First-principles data

[HSE06 on r²SCAN geometries] amorphous In-Zn mixed oxide with a molar In-to-Zn ratio of 2:1, Zn atom (neighbours O at 1.92, 1.97 and 2.07 Å; nearest metal Zn at 2.70 Å; 1.84 Å from the defect) at an O vacancy (charge +1; the missing O was bonded to 1 In and 2 Zn; nearest metals Zn at 1.8 Å, In at 2.1 Å, Zn at 2.5 Å, In at 3.5 Å and In at 3.5 Å) (remark: a learned potential made the glass; this form is never the stable one in HSE06): l = 0 component of the spin population in the atom's PAW augmentation sphere = 0.042 electrons, p-projected spin density integrated over the atomic PAW sphere = 0.053 electrons, atomic d spin population ρd within the PAW radius = 0.009 electrons
[HSE06 on r²SCAN geometries] low-density non-crystalline InGaZnO4 (mass density 5.53 g/cm³), O atom (neighbours Ga at 1.85 Å (which has 4 O), In at 2.08 Å (5 O), In at 2.19 Å (4 O); 3.0 Å from the defect) at an O vacancy holding one H (charge 0; as H on metal; the missing O was bonded to 2 In and 1 Ga; nearest metals In at 1.9 Å, Ga at 2.0 Å, In at 2.2 Å, Zn at 3.9 Å and Zn at 3.9 Å) (remark: a learned potential made the glass; this form is never the stable one in HSE06): l = 0 component of the spin population in the atom's PAW augmentation sphere = 0.008 electrons, p-projected spin density integrated over the atomic PAW sphere = 0.048 electrons
[LAK on r²SCAN geometries] amorphous In-Ga-Zn oxide (In:Ga:Zn = 1:1:2), O atom (neighbours In at 2.11 Å (which has 4 O), Zn at 2.18 Å (4 O), Zn at 2.23 Å (5 O), In at 2.28 Å (5 O); 2.64 Å from the defect) at an O vacancy (charge +1; the missing O was bonded to 2 In and 1 Ga; nearest metals Ga at 1.8 Å, In at 2.2 Å, In at 2.2 Å, Ga at 3.3 Å and Ga at 3.5 Å) (remark: a learned potential made the glass; it may ionize in a larger cell; this form is never the stable one in HSE06): l = 0 component of the spin population in the atom's PAW augmentation sphere = 0.007 electrons, p-projected spin density integrated over the atomic PAW sphere = 0.053 electrons
[DFT (r2SCAN)] amorphous InGaZnO_x (In/Ga/Zn molar ratio 1/3/2), In atom (neighbours O at 2.04, 2.08, 2.08 and 2.14 Å; H at 2.17 Å; nearest metal Ga at 3.10 Å; 2.17 Å from the defect) at interstitial H (charge 0; as H on metal; nearest metals Zn at 1.6 Å, In at 2.2 Å, Ga at 2.5 Å, Ga at 3.1 Å and Ga at 3.2 Å) (remark: a learned potential made the glass; the structure isn't a minimum in HSE06; this form is never the stable one in HSE06): l = 0 component of the spin population in the atom's PAW augmentation sphere = -0.002 electrons, p-projected spin density integrated over the atomic PAW sphere = -0.002 electrons, atomic d spin population ρd within the PAW radius = 0.001 electrons
[LAK on r²SCAN geometries] amorphous In-Zn mixed oxide with a molar In-to-Zn ratio of 1:2, O atom (neighbours Zn at 2.11 Å (which has 4 O), In at 2.17 Å (4 O), In at 2.31 Å (6 O), In at 2.35 Å (6 O), In at 2.54 Å (4 O); 2.87 Å from the defect) at an O vacancy (charge +1; the missing O was bonded to 4 In; nearest metals In at 1.9 Å, In at 2.0 Å, In at 2.5 Å, Zn at 2.9 Å and In at 3.0 Å) (remark: a learned potential made the glass; it may ionize in a larger cell; this form is never the stable one in HSE06): l = 0 component of the spin population in the atom's PAW augmentation sphere = 0.010 electrons, p-projected spin density integrated over the atomic PAW sphere = 0.100 electrons
[LAK on r²SCAN geometries] amorphous Ga2O3, O atom (neighbours Ga at 1.78 Å (which has 3 O), Ga at 1.92 Å (5 O), Ga at 1.94 Å (5 O); 3.02 Å from the defect) at an O vacancy holding one H (charge 0; as H on metal; the missing O was bonded to 3 Ga; nearest metals Ga at 1.1 Å, Ga at 1.8 Å, Ga at 3.0 Å, Ga at 3.5 Å and Ga at 3.7 Å) (remark: a learned potential made the glass; this form is never the stable one in HSE06): l = 0 component of the spin population in the atom's PAW augmentation sphere = 0.006 electrons, p-projected spin density integrated over the atomic PAW sphere = 0.074 electrons
[DFT (r2SCAN)] amorphous InGaZnO_x (In/Ga/Zn molar ratio 2/1/3), In atom (neighbours O at 2.04, 2.06, 2.07 and 2.08 Å; nearest metal In at 3.31 Å; 2.78 Å from the defect) at an O vacancy (charge +1; the missing O was bonded to 2 In, 1 Ga and 1 Zn; nearest metals In at 1.9 Å, Zn at 2.2 Å, Ga at 2.3 Å, In at 2.8 Å and Zn at 3.7 Å) (remark: a learned potential made the glass; this form is never the stable one in HSE06): l = 0 component of the spin population in the atom's PAW augmentation sphere = 0.002 electrons, p-projected spin density integrated over the atomic PAW sphere = 0.000 electrons, atomic d spin population ρd within the PAW radius = 0.002 electrons
[LAK on r²SCAN geometries] amorphous Ga-Zn mixed oxide with a molar Ga-to-Zn ratio of 5:1, O atom (neighbours Ga at 1.82 Å (which has 5 O), Ga at 1.85 Å (4 O), Zn at 2.14 Å (4 O); 1.62 Å from the defect) at an O vacancy holding one H (charge 0; as H on metal; the missing O was bonded to 2 Ga and 2 Zn; nearest metals Zn at 1.8 Å, Ga at 1.9 Å, Zn at 2.2 Å, Ga at 2.3 Å and Ga at 3.2 Å) (remark: a learned potential made the glass; this form is never the stable one in HSE06): l = 0 component of the spin population in the atom's PAW augmentation sphere = 0.005 electrons, p-projected spin density integrated over the atomic PAW sphere = 0.108 electrons
[HSE06 on r²SCAN geometries] amorphous InGaZnO_x (In/Ga/Zn molar ratio 2/1/1), In atom (neighbours O at 2.14, 2.15, 2.17, 2.17 and 2.41 Å; nearest metal Ga at 3.15 Å; 2.27 Å from the defect) at an O vacancy (charge +1; the missing O was bonded to 3 In and 1 Zn; nearest metals In at 2.1 Å, Zn at 2.2 Å, In at 2.3 Å, In at 2.5 Å and Ga at 3.3 Å) (remark: a learned potential made the glass; it may ionize in a larger cell; this form is never the stable one in HSE06): l = 0 component of the spin population in the atom's PAW augmentation sphere = 0.049 electrons, p-projected spin density integrated over the atomic PAW sphere = 0.020 electrons, atomic d spin population ρd within the PAW radius = 0.004 electrons
[LAK on r²SCAN geometries] amorphous In-Zn mixed oxide with a molar In-to-Zn ratio of 1:5, In atom (neighbours O at 2.13, 2.13, 2.14 and 2.24 Å; nearest metal Zn at 2.81 Å; 2.28 Å from the defect) with the most spin in its sphere at an O vacancy holding one H (charge 0; as H on metal; the missing O was bonded to 2 In and 1 Zn; nearest metals In at 2.3 Å, Zn at 2.5 Å, Zn at 2.6 Å, In at 2.7 Å and In at 2.8 Å) (remark: a learned potential made the glass; the structure isn't a minimum in HSE06; this form is never the stable one in HSE06): l = 0 component of the spin population in the atom's PAW augmentation sphere = 0.085 electrons, p-projected spin density integrated over the atomic PAW sphere = 0.100 electrons, atomic d spin population ρd within the PAW radius = 0.006 electrons
[LAK on r²SCAN geometries] amorphous InGaZnO_x (In/Ga/Zn molar ratio 2/3/1), In atom (neighbours O at 2.07, 2.10, 2.11, 2.12 and 2.20 Å; nearest metal Ga at 3.11 Å; 5.01 Å from the defect) at an O vacancy (charge +1; the missing O was bonded to 3 In; nearest metals In at 1.7 Å, In at 2.2 Å, In at 2.3 Å, Ga at 3.1 Å and Zn at 3.4 Å) (remark: a learned potential made the glass; this form is never the stable one in HSE06): l = 0 component of the spin population in the atom's PAW augmentation sphere = 0.004 electrons, p-projected spin density integrated over the atomic PAW sphere = 0.003 electrons, atomic d spin population ρd within the PAW radius = 0.001 electrons
[HSE06 on r²SCAN geometries] amorphous Ga-Zn mixed oxide with a molar Ga-to-Zn ratio of 1:5, Zn atom (neighbours O at 1.91, 1.93 and 1.93 Å; nearest metal Zn at 2.95 Å; 1.92 Å from the defect) at an O vacancy (charge +1; the missing O was bonded to 4 Zn; nearest metals Zn at 1.7 Å, Zn at 1.9 Å, Zn at 2.1 Å, Zn at 2.5 Å and Zn at 3.4 Å) (remark: a learned potential made the glass; this form is never the stable one in HSE06): l = 0 component of the spin population in the atom's PAW augmentation sphere = 0.008 electrons, p-projected spin density integrated over the atomic PAW sphere = 0.018 electrons, atomic d spin population ρd within the PAW radius = 0.007 electrons
[HSE06 on r²SCAN geometries] amorphous In-Ga oxide (In:Ga = 1:5), O atom (neighbours Ga at 1.85 Å (which has 4 O), Ga at 1.90 Å (3 O), Ga at 1.96 Å (5 O); 3.2 Å from the defect) at an O vacancy holding one H (charge 0; as H on metal; the missing O was bonded to 1 In and 3 Ga; nearest metals Ga at 1.9 Å, Ga at 2.1 Å, In at 2.3 Å, Ga at 2.3 Å and In at 3.5 Å) (remark: a learned potential made the glass; it may ionize in a larger cell; this form is never the stable one in HSE06): l = 0 component of the spin population in the atom's PAW augmentation sphere = 0.012 electrons, p-projected spin density integrated over the atomic PAW sphere = 0.041 electrons
[DFT (r2SCAN)] amorphous Ga-Zn oxide (Ga:Zn = 1:1), Ga atom (neighbours O at 1.84, 1.86 and 1.91 Å; H at 1.61 Å; nearest metal Ga at 2.86 Å; 1.55 Å from the defect) at an O vacancy holding one H (charge 0; as H on metal; the missing O was bonded to 2 Ga and 1 Zn; nearest metals Ga at 1.6 Å, Ga at 2.0 Å, Zn at 2.2 Å, Ga at 3.3 Å and Ga at 3.5 Å) (remark: a learned potential made the glass; it may ionize in a larger cell; this form is never the stable one in HSE06): l = 0 component of the spin population in the atom's PAW augmentation sphere = -0.006 electrons, p-projected spin density integrated over the atomic PAW sphere = -0.001 electrons, atomic d spin population ρd within the PAW radius = 0.013 electrons
[HSE06 on r²SCAN geometries] amorphous InGaZnO_x (In/Ga/Zn molar ratio 1/3/6), Zn atom (neighbours O at 1.98, 1.98, 1.99 and 2.06 Å; nearest metal Zn at 2.86 Å; 1.88 Å from the defect) at an O vacancy (charge +1; the missing O was bonded to 2 Ga and 2 Zn; nearest metals Ga at 1.8 Å, Zn at 1.9 Å, Ga at 2.4 Å, Zn at 2.4 Å and Ga at 3.5 Å) (remark: a learned potential made the glass; this form is never the stable one in HSE06): l = 0 component of the spin population in the atom's PAW augmentation sphere = 0.003 electrons, p-projected spin density integrated over the atomic PAW sphere = 0.005 electrons, atomic d spin population ρd within the PAW radius = 0.007 electrons
[LAK on r²SCAN geometries] amorphous In-Ga-Zn oxide (In:Ga:Zn = 1:4:1), In atom (neighbours O at 2.08, 2.10, 2.12, 2.18, 2.21 and 2.51 Å; nearest metal Ga at 2.80 Å; 2.24 Å from the defect) at an O vacancy (charge +1; the missing O was bonded to 1 In and 2 Ga; nearest metals Ga at 1.5 Å, Ga at 1.8 Å, In at 2.2 Å, Ga at 3.4 Å and In at 3.4 Å) (remark: a learned potential made the glass; this form is never the stable one in HSE06): l = 0 component of the spin population in the atom's PAW augmentation sphere = -0.002 electrons, p-projected spin density integrated over the atomic PAW sphere = -0.002 electrons, atomic d spin population ρd within the PAW radius = 0.001 electrons
[DFT (r2SCAN)] amorphous In-Ga mixed oxide with a molar In-to-Ga ratio of 1:1, In atom (neighbours O at 2.05, 2.05, 2.10, 2.19 and 2.58 Å; nearest metal Ga at 3.18 Å; 4.23 Å from the defect) at an O vacancy (charge +1; the missing O was bonded to 3 In and 1 Ga; nearest metals In at 1.9 Å, In at 2.1 Å, Ga at 2.4 Å, In at 2.6 Å and In at 3.8 Å) (remark: a learned potential made the glass; this form is never the stable one in HSE06): l = 0 component of the spin population in the atom's PAW augmentation sphere = 0.003 electrons, p-projected spin density integrated over the atomic PAW sphere = 0.004 electrons, atomic d spin population ρd within the PAW radius = 0.001 electrons
[DFT (r2SCAN)] amorphous InGaZnO_x (In/Ga/Zn molar ratio 3/2/1), In atom (neighbours O at 2.04, 2.07, 2.14 and 2.14 Å; H at 2.43 Å; nearest metal Ga at 3.25 Å; 2.43 Å from the defect) at interstitial H (charge 0; as H on metal; nearest metals Ga at 1.9 Å, In at 2.4 Å, In at 2.5 Å, In at 2.6 Å and Ga at 2.9 Å) (remark: a learned potential made the glass; this form is never the stable one in HSE06): l = 0 component of the spin population in the atom's PAW augmentation sphere = -0.005 electrons, p-projected spin density integrated over the atomic PAW sphere = -0.005 electrons, atomic d spin population ρd within the PAW radius = 0.002 electrons
[HSE06 on r²SCAN geometries] amorphous InGaZnO_x (In/Ga/Zn molar ratio 3/1/1), H atom (neighbours Zn at 1.73 Å (which has 3 O), In at 1.90 Å (5 O); nearest O at 2.74 and 2.83 Å) at an O vacancy holding one H (charge 0; as H on metal; the missing O was bonded to 3 In; nearest metals In at 1.9 Å, In at 2.1 Å, In at 2.5 Å, Zn at 2.6 Å and In at 3.6 Å) (remark: a learned potential made the glass; this form is never the stable one in HSE06): l = 0 component of the spin population in the atom's PAW augmentation sphere = 0.029 electrons
[DFT (r2SCAN)] amorphous Ga-Zn mixed oxide with a molar Ga-to-Zn ratio of 1:2, H atom (neighbours Zn at 1.74 Å (which has 4 O), Zn at 1.83 Å (4 O), Zn at 1.87 Å (4 O); nearest O at 2.28 and 2.35 Å) at interstitial H (charge 0; as H on metal; nearest metals Zn at 1.7 Å, Zn at 1.8 Å, Zn at 1.9 Å, Zn at 2.8 Å and Zn at 3.5 Å) (remark: a learned potential made the glass; the structure isn't a minimum in HSE06; this form is never the stable one in HSE06): l = 0 component of the spin population in the atom's PAW augmentation sphere = 0.148 electrons
[LAK on r²SCAN geometries] amorphous In-Ga oxide (In:Ga = 3:1), In atom (neighbours O at 2.11, 2.11, 2.17, 2.17 and 2.24 Å; nearest metal In at 3.09 Å; 2.2 Å from the defect) at an O vacancy (charge +1; the missing O was bonded to 4 In; nearest metals In at 2.0 Å, In at 2.2 Å, In at 2.3 Å, In at 3.0 Å and Ga at 3.2 Å) (remark: a learned potential made the glass; it may ionize in a larger cell; this form is never the stable one in HSE06): l = 0 component of the spin population in the atom's PAW augmentation sphere = 0.012 electrons, p-projected spin density integrated over the atomic PAW sphere = 0.007 electrons, atomic d spin population ρd within the PAW radius = 0.006 electrons
[HSE06 on r²SCAN geometries] amorphous InGaZnO_x (In/Ga/Zn molar ratio 5/1/3), O atom (neighbours In at 2.11 Å (which has 5 O), In at 2.14 Å (6 O), In at 2.15 Å (4 O), In at 2.17 Å (5 O); 2.64 Å from the defect) at an O vacancy (charge +1; the missing O was bonded to 4 In; nearest metals In at 2.0 Å, In at 2.4 Å, In at 2.6 Å, In at 2.6 Å and Zn at 3.3 Å) (remark: a learned potential made the glass; it may ionize in a larger cell): l = 0 component of the spin population in the atom's PAW augmentation sphere = 0.010 electrons, p-projected spin density integrated over the atomic PAW sphere = 0.048 electrons
[DFT (r2SCAN)] amorphous In-Ga mixed oxide with a molar In-to-Ga ratio of 2:1, In atom (neighbours O at 2.06, 2.08, 2.11, 2.15 and 2.44 Å; nearest metal In at 3.26 Å; 5.48 Å from the defect) at an O vacancy holding one H (charge 0; as H on metal; the missing O was bonded to 2 In and 1 Ga; nearest metals Ga at 1.9 Å, In at 2.2 Å, In at 2.3 Å, In at 3.4 Å and In at 3.5 Å) (remark: a learned potential made the glass; this form is never the stable one in HSE06): l = 0 component of the spin population in the atom's PAW augmentation sphere = 0.002 electrons, p-projected spin density integrated over the atomic PAW sphere = 0.000 electrons, atomic d spin population ρd within the PAW radius = 0.000 electrons
[HSE06 on r²SCAN geometries] amorphous InGaZnO_x (In/Ga/Zn molar ratio 2/1/2), Zn atom (neighbours O at 1.88, 1.92, 2.02 and 2.08 Å; H at 1.74 Å; nearest metal Zn at 2.71 Å; 1.74 Å from the defect) at interstitial H (charge 0; as H on metal; nearest metals Zn at 1.7 Å, Zn at 2.0 Å, In at 3.1 Å, Ga at 3.1 Å and Zn at 3.3 Å) (remark: a learned potential made the glass; the structure isn't a minimum in HSE06; this form is never the stable one in HSE06): l = 0 component of the spin population in the atom's PAW augmentation sphere = -0.013 electrons, p-projected spin density integrated over the atomic PAW sphere = -0.002 electrons, atomic d spin population ρd within the PAW radius = 0.081 electrons